We ran DD-PBE0 on HSE06 geometries on substitutional Cu on the B site in zinc-blende boron nitride (charge +1, spin 3/2, about Td symmetry, nucleus: B with 4 N at 1.54 to 1.57 Å, 2.61 Å from the atom with the most spin, mean of 12 alike) (remark: the sign means little, as η is near 1) and found that its quadrupole coupling eQVzz/h of ¹¹B is -0.27 MHz.

We ran r2SCAN on HSE06 geometries on the Ti<sub>Hf</sub>–B<sub>Si</sub> center in zircon-type hafnium orthosilicate (charge 0, spin 1/2, about Cs symmetry, nucleus: B with 3 O at 1.40 Å, part of the defect, 2.27 Å from the atom with the most spin) (remark: a lower, rearranged state exists) and found that its quadrupole coupling eQVzz/h of ¹¹B is 3.44 MHz and its net spin on the atom (in its Voronoi cell) is -0.003 electrons.